Formula & Case & Method & Remark & Removal energy (at the easiest site found, with any ligands taken from the surface) [eV] \\
\hline
I-covered Si(100) at 8.5 I atoms/nm², starting from the clean p(2×2) buckled-dimer surface & removal of one surface atom as SiI2(g), 1.18 nm² slab cell & r²SCAN+rVV10 & not checked against measurements; a rebuilt layer, which a real surface needn't reach; an upper bound & 0.97 \\